Within EV93, Rb1 S1 Te1 Y1 in R3m is found to have an average ε∞ of 5.403, a static refractive index n(0) averaged over directions of 2.324 and a birefringence n∥ − n⊥ relative to the optic axis of -0.366. Li2 N2 Ti1 in P-3m1 was studied in DFT (PBEsol) (remark: doubtful), where its average ε∞ equals 10.22 and its static refractive index n(0) averaged over directions equals 3.198. Br5 Fr1 K4 in Immm (under uniaxial strain of +2.4% in the [010] direction) was studied in HLE16, where its average ε∞ equals 2.074 and its static refractive index n(0) averaged over directions equals 1.440. Within DFT (PBEsol), 2H-barium nickel trioxide in P63/mmc (+1.5% (10-10) biaxial strain) (remark: doubtful) is found to have an average ε∞ of 6.310 and a static refractive index n(0) averaged over directions of 2.512. Within BLYP, Ba1 Na2 Si1 Te4 in I-42m (remark: doubtful) is found to have an average ε∞ of 5.844 and a static refractive index n(0) averaged over directions of 2.417. K1 O2 Rb1 Zn1 in I4mm was studied in DFT (PBEsol), where its average ε∞ equals 2.953, its static refractive index n(0) averaged over directions equals 1.718 and its birefringence n∥ − n⊥ relative to the optic axis equals 0.121. Al3 Cu1 P2 Se2 in P-4m2 was studied in r2SCAN+D3(BJ)-ATM (remark: doubtful), where its average ε∞ equals 7.152 and its static refractive index n(0) averaged over directions equals 2.674. CsMgAgSe2 in Cmme (on the lattice of CsMgAgS2) was studied in DFT (PBEsol), where its average ε∞ equals 5.681 and its static refractive index n(0) averaged over directions equals 2.384. Within DFT (PBEsol), Mg3HgZn2Te6 in P3m1 (remark: doubtful) is found to have an average ε∞ of 7.857, a Tr(κL)/3 at 300 K of 2.521 W/(m K), a κL (⊥ c, 300 K) of 3.099 W/(m K), a κL,c(300 K) of 1.366 W/(m K), a Tr(κL)/3 at 300 K with zero isotopic mass variance of 2.569 W/(m K) and a static refractive index n(0) averaged over directions of 2.803. ordered Hf0.25Zr0.75O2 in P1 was studied in r2SCAN+D3(BJ)-ATM, where its average ε∞ equals 4.955 and its static refractive index n(0) averaged over directions equals 2.226. Within AK13, YSbV2O8 in P2 is found to have an average ε∞ of 3.981 and a static refractive index n(0) averaged over directions of 1.995. Within DFT (PBEsol), Cl4 Cs2 In1 K1 in P2/m is found to have an average ε∞ of 2.990 and a static refractive index n(0) averaged over directions of 1.729. Within r2SCAN meta-GGA, O5 Sb1 V1 in P4/nmm is found to have an average ε∞ of 4.407 and a static refractive index n(0) averaged over directions of 2.099. Within r2SCAN meta-GGA, As1 Ba1 K1 in F-43m is found to have an average ε∞ of 5.557, a static refractive index n(0) averaged over directions of 2.357 and a birefringence n∥ − n⊥ relative to the optic axis of 0.000. Within r2SCAN meta-GGA, Cd1 In2 S2 Se2 in C2 is found to have an average ε∞ of 5.956 and a static refractive index n(0) averaged over directions of 2.441. Within DFT (PBEsol), Mg2CdZnTe4 in R3m (remark: doubtful) is found to have an average ε∞ of 7.183 and a static refractive index n(0) averaged over directions of 2.680. O6 Pb1 Sn1 Ti2 in Amm2 was studied in DFT (PBEsol) (remark: doubtful), where its average ε∞ equals 6.716 and its static refractive index n(0) averaged over directions equals 2.591. Within r2SCAN meta-GGA, Br1 Cl4 Cs2 O1 Ta1 in I4mm is found to have an average ε∞ of 2.759, a static refractive index n(0) averaged over directions of 1.661 and a birefringence n∥ − n⊥ relative to the optic axis of -0.036. In1 N6 Sc2 Y3 in C2/m (+3.6% [010] uniaxial strain, lateral dimensions fixed) was studied in DFT (PBEsol) (remark: doubtful), where its average ε∞ equals 10.32 and its static refractive index n(0) averaged over directions equals 3.212. Within DFT (PBEsol), Br1 Ca2 F3 in Pn-3m is found to have an average ε∞ of 2.716, a static refractive index n(0) averaged over directions of 1.648 and a birefringence n∥ − n⊥ relative to the optic axis of 0.000. Within DFT (PBEsol), Ba1 Mo2 O8 Pb1 in I-4 is found to have an average ε∞ of 4.478, a static refractive index n(0) averaged over directions of 2.116 and a birefringence n∥ − n⊥ relative to the optic axis of -0.048. Within r2SCAN+D3(BJ)-ATM, Br3 Cl1 H3 I2 Li3 in Cm is found to have an average ε∞ of 2.810 and a static refractive index n(0) averaged over directions of 1.676. In1 O4 Sc1 Sr1 in Cmc21 was studied in AK13, where its average ε∞ equals 4.048 and its static refractive index n(0) averaged over directions equals 2.012. Within DFT-LDA, Ba2CaCl6 in P-62m is found to have an average ε∞ of 3.481, a static refractive index n(0) averaged over directions of 1.866 and a birefringence n∥ − n⊥ relative to the optic axis of -0.032. Within DFT (PBEsol), K2PBr5 in C2 is found to have an average ε∞ of 3.127 and a static refractive index n(0) averaged over directions of 1.768. ZnInGaSe2STe in P1 was studied in DFT (PBEsol) (remark: doubtful), where its average ε∞ equals 8.226 and its static refractive index n(0) averaged over directions equals 2.868. ordered Cd0.2Zn0.8O in C2/m was studied in DFT (PBEsol) (remark: doubtful), where its average ε∞ equals 5.859 and its static refractive index n(0) averaged over directions equals 2.421. Within DFT (PBEsol), Al1 Ga3 In2 P6 in P1 is found to have an average ε∞ of 10.46 and a static refractive index n(0) averaged over directions of 3.234. Be2 Bi1 Sb3 Si2 in C2 was studied in DFT (PBEsol) (remark: doubtful), where its average ε∞ equals 14.99 and its static refractive index n(0) averaged over directions equals 3.871. Within DFT (PBEsol), Ca2La2Ag2SeS5 in Cm (remark: doubtful) is found to have an average ε∞ of 7.489 and a static refractive index n(0) averaged over directions of 2.736. Within r2SCAN+D3(BJ), RbNaCdTe2 in I-4m2 is found to have an average ε∞ of 5.433 and a static refractive index n(0) averaged over directions of 2.331. Within r2SCAN+D3(BJ)-ATM, LiAg3TiSe4 in P-43m is found to have an average ε∞ of 6.119, a static refractive index n(0) averaged over directions of 2.474 and a birefringence n∥ − n⊥ relative to the optic axis of 0.000.